Simulation summary

CuNiGe3O8 (Cm), -1.5% biaxial strain in the (100) plane by BEEF-vdW → largest atomic spin magnetic moment 1.601 μ_B, strain energy per atom 5.634 meV atom⁻¹, mean in-plane stress σ$_∥$ (positive = tensile) -5.508 GPa
orthorhombic WAu (Cmme), lattice fixed to that of NbAu by r2SCAN+SOC → density of electronic states g(E) within roughly 0.2 eV on either side of the Fermi level 0.643 states/eV per atom, average Fermi velocity 5.062 10⁵ m/s
zinc-blende CdS (F-43m), +1.5% uniaxial strain along [111] by GW (G0W0@HSE06) → calculated lowest direct bandgap 2.449 eV; vs observed: unstrained CdS (sphalerite, F-43m): band gap = 2.42 eV (298 K)
orthorhombic In$_3$BP$_4$ (Amm2) by HSE06 hybrid DFT → calculated lowest direct bandgap 0.729 eV
orthorhombic AsInO$_3$ (Pna2$_1$) by DFT (PBEsol) → CBM effective mass 1.07 m_0
GeNbSi2C3Sn (Cm) by r2SCAN+SOC → density of electronic states g(E) within roughly 0.2 eV on either side of the Fermi level 0.403 states/eV per atom
Hg3SeTe2 (I-4m2), -0.75% uniaxial strain along [100] by DFT (PBEsol) → mean atomic volume 32.5 Å3/atom
Fr4CuBr3 (Cmmm) by HSE06 hybrid DFT (remark: without LO-TO splitting) → highest-frequency Γ mode without LO–TO splitting 75 1/cm